According to rev-vdW-DF2, CH$_{3}$C(CH$_{2}$)NC on Ni/Si-terminated NiSi(111) with 13.0 preadsorbed Si atoms per nm² (periodic surface cell of 1.16 square nanometres) (remark: this method missed its lab check on clean surfaces; the surface itself rearranges; the clean surface was searched harder than the layer) has a ΔE$_{ads}$ relative to the clean surface (positive = weaker adsorption) of 0.67 eV.
At the RPBE//rev-vdW-DF2 level, SiH$_{4}$ on Si-terminated Mo$_{3}$Si(110) with 6.7 I atoms per nm² preadsorbed (periodic surface cell of 1.35 square nanometres) (remark: the same calculation in rev-vdW-DF2 missed its lab check on clean surfaces; an adsorbed state may be short-lived; it binds differently on the clean surface) shows a ΔE$_{ads}$ relative to the clean surface (positive = weaker adsorption) of 0.93 eV.
According to r2SCAN+rVV10//rev-vdW-DF2, HBr adsorbed on (111)-oriented, Al/Sc-terminated Al$_{3}$Sc after prior adsorption of 8.6 Br atoms per nm² (periodic surface cell of 1.16 square nanometres) (remark: the same calculation in rev-vdW-DF2 missed its lab check on clean surfaces; an adsorbed state may be short-lived; it binds differently on the clean surface) has a ΔE$_{ads}$ relative to the clean surface (positive = weaker adsorption) of 0.20 eV.
According to RPBE//rev-vdW-DF2, Al(CH3)3 adsorbed on Al-terminated γ-TiAl(110) precovered with 3.7 CH3CH(CH3)O per nm² (periodic surface cell of 1.37 square nanometres) (remark: the same calculation in rev-vdW-DF2 missed its lab check on clean surfaces; an adsorbed state may be short-lived; it may split as it lands; the search may have missed a lower arrangement of the layer; it binds differently on the clean surface) has a ΔE$_{ads}$ relative to the clean surface (positive = weaker adsorption) of 0.32 eV.
At the rev-vdW-DF2 level, WOCl4 adsorbed on Si-terminated tetragonal WSi2(112) precovered with 6.4 Cl per nm² (1.24 nm² cell) (remark: this method missed its lab check on clean surfaces; the surface itself rearranges; an adsorbed state may be short-lived; the layer has a lower arrangement that the search missed; may include a further rebuilding of the surface; the clean surface was searched harder than the layer; it binds differently on the clean surface) shows a ΔE$_{ads}$ relative to the clean surface (positive = weaker adsorption) of 1.82 eV.
At the rev-vdW-DF2 level, SiH$_{3}$SiH$_{2}$ adsorbed on Ru(0001) with an Cl precoverage of 5.9 nm⁻² (periodic surface cell of 1.02 square nanometres) (remark: this method missed its lab check on clean surfaces; an adsorbate has partly split; an adsorbed state may be short-lived) shows a ΔE$_{ads}$ relative to the clean surface (positive = weaker adsorption) of 1.78 eV.
According to r2SCAN+rVV10//rev-vdW-DF2, COOH on Mo(321) at an initial Cp coverage of 2.4 nm⁻² (periodic surface cell of 1.67 square nanometres) (remark: the same calculation in rev-vdW-DF2 missed its lab check on clean surfaces; the layer has a lower arrangement that the search missed; the clean surface's cell may differ in width) has a ΔE$_{ads}$ relative to the clean surface (positive = weaker adsorption) of 0.33 eV.
According to optB88-vdW//rev-vdW-DF2, SiH2I2 adsorbed on Si-terminated TaSi2(10-12) precovered with 9.2 Cl per nm² (1.53 nm² cell) (remark: the same calculation in rev-vdW-DF2 missed its lab check on clean surfaces; the surface itself rearranges; the layer rearranges into a lower form than its reference; it may split as it lands; an adsorbed state may be short-lived; may include a further rebuilding of the surface; the layer is metastable; it binds differently on the clean surface) has a ΔE$_{ads}$ relative to the clean surface (positive = weaker adsorption) of 0.66 eV.
According to optB88-vdW//rev-vdW-DF2, adsorbed BH$_{2}$ on Me-amd-precovered (2.5 nm⁻²) Rh(111) (1.57 nm² cell, Me-amd: N,N'-dimethylacetamidinate) (remark: the same calculation in rev-vdW-DF2 missed its lab check on clean surfaces; the clean surface's cell may differ in width) has a ΔE$_{ads}$ relative to the clean surface (positive = weaker adsorption) of -0.03 eV.
According to optB88-vdW//rev-vdW-DF2, Pt(CH3)3Cp adsorbed on Si-terminated PtSi(011) (axes b < a < c) precovered with 5.7 I per nm² (1.58 nm² cell) (remark: the same calculation in rev-vdW-DF2 missed its lab check on clean surfaces; it binds differently on the clean surface) has a ΔE$_{ads}$ relative to the clean surface (positive = weaker adsorption) of 0.32 eV.
At the optB88-vdW//rev-vdW-DF2 level, adsorbed BH$_{2}$ on Me-amd-precovered (2.5 nm⁻²) Ir(111) (1.61 nm² cell, Me-amd: N,N'-dimethylacetamidinate) (remark: the same calculation in rev-vdW-DF2 missed its lab check on clean surfaces; the clean surface's cell may differ in width) shows a ΔE$_{ads}$ relative to the clean surface (positive = weaker adsorption) of 0.16 eV.
At the RPBE//rev-vdW-DF2 level, MoBr4 adsorbed on Si-terminated tetragonal MoSi2(112) precovered with 7.3 H per nm² (1.24 nm² cell) (remark: the same calculation in rev-vdW-DF2 missed its lab check on clean surfaces; the surface itself rearranges; the layer rearranges into a higher form than its reference, and a lower one may exist; it may split as it lands) shows a ΔE$_{ads}$ relative to the clean surface (positive = weaker adsorption) of 1.43 eV.